First-principles data

r²SCAN run on Cu₄Mg₄Y₃ (Immm, no. 71) finished: ρλ along the worst axis = 19.9 ×10⁻¹⁶ Ω m²